Computed values

Q: What does BEEF-vdW on rev-vdW-DF2 geometries give for an ordered monolayer of the phosphonic acid C12H27O3P (R-PO(OH)2 → RPO3H* + ½ H2, R = dodecyl) on bare WC(0001), ending in W (3.42 molecules per nm², 1 per cell) (remark: not checked against measurements)?
A: The average reaction energy per adsorbate (uncoated surface and gas as reference, negative = favourable) is -2.92 eV and the substrate work function before coating is 5.09 eV.